Computed values

formula  space group  theory  result
Zn2GeSiN4  Pmn21  hybrid DFT (HSE06)  formation enthalpy -0.53 eV/atom
MgHf3N  Cmcm  DFT (r2SCAN)  calculated band gap 0.00 eV